Computed values

Ag$_9$GaS$_6$ [P1], hole transport by HSE06 + spin-orbit coupling -> thermopower S with 1e+18 carriers/cm³ at 900 K 263 μV/K, thermopower S with 1e+19 carriers/cm³ at 900 K 526 μV/K, thermopower S with 1e+20 carriers/cm³ at 900 K 337 μV/K, thermopower S with 1e+21 carriers/cm³ at 900 K 159 μV/K
GaCr$_3$TiSe$_8$ [R3m] by r2SCAN and PBEsol+U -> static k value 15.3